rev-vdW-DF2 gives Mo((CH3)3CN)(N(CH3)2)2 adsorbed on Mo/Si-terminated tetragonal MoSi2(110) a smallest bond length between Mo of the adsorbate and Si of the surface of 2.39 Å, a d_min(Mo_ads-Mo_surf) of 3.03 Å, a smallest bond length between H of the adsorbate and Mo of the surface of 2.11 Å, a smallest bond length between N of the adsorbate and Mo of the surface of 2.26 Å, a d_max(C-C) within the adsorbate of 1.54 Å and a longest Mo–N bond in the adsorbed species of 2.15 Å.